Computed values

compound & symmetry & system & theory & formation energy [eV per atom] \\
\hline
ZnGe₅As₂ & I-42d & no spin & r2SCAN+rVV10 & -0.10 \\
Ag₃AsCl₆ & P2₁ & - & r2SCAN & -0.70 \\
WIrB₄ & Pmmn & no spin & r2SCAN & -0.27 \\
Tl₂CuFeCl₆ & Fm-3m & - & r2SCAN+U+rVV10 & -1.04 \\
Cs₃LuCl₆ & P2₁/c & - & r2SCAN & -2.46 \\
Cs3TaS4 & I-43m & - & PBE & -1.28 \\
FeCr₂Br₆ & Cc & - & r2SCAN+U+rVV10 & -0.91 \\
CaThF₆ & P-6m2 & - & HSE06 & -4.12 \\
NiCrF₆ & R-3 & - & r2SCAN+U+rVV10 & -2.52 \\
Ni₂ZnSi & P2₁ & - & r2SCAN & -0.39 \\
ordered NaW₁.₅Mo₁.₅Se₃ & P-6 & - & r2SCAN & -0.65 \\
Ra₂BiTaO₆ & Fm-3m & - & HSE06 & -2.50 \\
Fe₃Co₂Ga & P-3m1 & - & r2SCAN & -0.17 \\
NiMn₂NbO₆ & P1 & - & r2SCAN & -2.15 \\
Li₂AuAs & C2/c & - & HSEsol & -0.61 \\
SrCaVO₄ & I4mm & - & r2SCAN+U & -3.00 \\
Cs₃VO₄ (cesium orthovanadate) & I-43m & - & r2SCAN & -2.26 \\
Tl₃VO₄ (thallium(I) orthovanadate) & Imm2 & - & r2SCAN & -1.68 \\
La2ThSnS6 & P21/m & - & r2SCAN+rVV10 & -2.04 \\
K₃InBr₄ & I4/mmm & - & r2SCAN+rVV10 & -1.65 \\
BaSi(BO₃)₂ & R-3c & - & r2SCAN & -2.88 \\
ThIr2Si2 & P4/nmm & - & r2SCAN & -1.16 \\
Rb10Cd3O8 & Cm & - & r2SCAN & -1.15 \\
K₄PdSe₄S & Pmm2 & - & r2SCAN+rVV10 & -0.98 \\